Calculated properties

Within MS-B86bl, Al1 Mn4 Nb1 [F-43m] is found to have a calculated band gap of 0.00 eV. WNi4 [I4/m] (-1% uniaxial strain along [100]) was studied in PBEsol, where its calculated band gap equals 0.00 eV.